{"compound": "(CH3)3CNH adsorbed on (10-11)-oriented ε-TaN terminated by nitrogen atoms", "method": "rev-vdW-DF2", "remark": "this method missed its lab check", "formation energy relative to CH4(g), NH3(g) and H2(g) [eV]": 0.51}